Calculated properties

SnSrHf2O6 (space group Amm2) | DFT (r2SCAN) | formation energy per atom: -3.2 eV/atom
FeCoGeSi (space group P2_1) | PET-OMat-S (machine-learned potential) | formation energy per atom: -0.3 eV/atom
BaVSi3O9 (space group Cc) | PBE+U | formation energy per atom: -3.2 eV/atom
Ca6AuAl (space group C2/m) | WC (remark: doubtful: it includes the strain energy of another functional's geometry) | formation energy per atom: -0.2 eV/atom
Mo2VReS8 (space group Pmm2) | r2SCAN+D3(BJ) | formation energy per atom: -0.9 eV/atom
Lu3Mn2CoSn6 (space group Cmmm) | DFT-PBE | formation energy per atom: -0.3 eV/atom
Pb4Nb2O9 (space group P-3m1) | DFT-PBE | formation energy per atom: -1.8 eV/atom
Hf6Fe16Si7 (space group Fm-3m) | DFT-PBE | formation energy per atom: -0.6 eV/atom
Ga3P2Sb (space group Imm2) | MACE-MPA-0 (machine-learned potential) | formation energy per atom: -0.3 eV/atom
Ni4InGaAl2 (space group Pmmm) | DFT-PBE (remark: doubtful: it includes the strain energy of another functional's geometry) | formation energy per atom: -0.4 eV/atom
RhNi2Cu2 (space group I4/mmm) | DFT-PBEsol | formation energy per atom: 0.1 eV/atom
Zr3Al3C5 (space group P63/mmc) | DFT (r2SCAN) | formation energy per atom: -0.7 eV/atom